Simulation summary

* SrMg2Rh2 (space group I4/mmm), Ca substituting for Mg, 5.56% Ca: DFT (PBEsol) DOS within ~0.4 eV of EF 0.552 states/eV per atom